Simulation summary

Q: What does r²SCAN give for the Zr_Hf-N_O associate in HfO2 [Pca21] (defect charge +1, O site with CN = 3, C1 point symmetry) (remark: the structure may be metastable in r2SCAN)?
A: The bond length r(N–O) in the defect centre is 1.541 angstrom and the total magnetic moment (spin contribution) is 0 μ_B.

Q: What does PBEsol at r²SCAN's lattice give for the N_O-Mg_Al associate in α-Al2O3 [R-3c] (C1-symmetric defect with net charge +1)?
A: The bond length r(N–O) in the defect centre is 1.439 angstrom and the mean separation of the defect's magnesium atom from 2 neighbouring oxygen atoms is 1.886 angstrom.

Task: estimate the r²SCAN result for the N_O-Ca_Y associate in cubic Y2O3 (C1-symmetric defect with net charge +2).
Answer: bond length r(N–O) in the defect centre 1.266 angstrom and total magnetic moment (spin contribution) 2 μ_B